| Crystal | Case | Method | Remark | Harmonic wavenumber of the band's lowest mode [cm-1] | Harmonic wavenumber of the band's highest mode [cm-1] |
|---|---|---|---|---|---|
| β-Si3N4(0001) (NH2: 6.0 nm⁻², NH: 6.0 nm⁻²) | band of the antisymmetric N-H stretch of weakly hydrogen-bonded NH2 bonded to Si (5 modes per cell) at the reacting site before the step N-MoF5* + NH3 → N-MoF4(NH2)* + HF (earlier: MoF6 binds at N-H and loses F as HF; one surface proton had also moved), A_cell = 1.5 nm² | r2SCAN+rVV10 | such values missed their lab check in r2SCAN+rVV10 | 3587 | 3631 |
| α-cristobalite SiO2(101) with 4.9 single silanols per nm² | band of the antisymmetric deformation of CH3 bonded to C (2 modes per cell) at the reacting site after the step Hf-O-H* + ZnEt2 → Hf-O-ZnEt* + C2H6 (earlier: HfCl4 binds at O-H and loses Cl as HCl, then H2O replaces the grafted group's Cl with OH, releasing HCl (three times)), 1.6 nm² cell | r2SCAN+rVV10 | such values missed their lab check in r2SCAN+rVV10; the product may have lower forms | 1487 | 1493 |